We ran rev-vdW-DF2 on Bi_W in free-standing monolayer 2H-WSe2 (remark: such values missed their lab check) and found that its transition level above valence band (-1/-2) is 1.87 eV, its transition level below conduction band (-1/-2) is -0.27 eV and its transition level relative to the vacuum level (-1/-2) is -3.44 eV.